Calculated properties

Task: estimate the B3LYP-D4/C-PCM with 12 explicit outer waters result for [Mn(C₂H₅O₇P₂)(OH)(H₂O)₃]⁻(aq) (octahedral, quintet, ligand bound by 2 phosphoryl O, protonated at alcohol O and phosphoryl O; ligand, in any protonation state: 1-hydroxyethane-1,1-diphosphonate).
Answer: mean coordination bond length ⟨Mn–O(phosphoryl)⟩ 1.929 Å, d_avg(Mn–OH) 1.877 Å, d_avg(Mn–OH₂) 2.188 Å, number of H-bonds donated by the solute to the outer waters 5 and number of solute–outer water hydrogen bonds with the solute as acceptor 9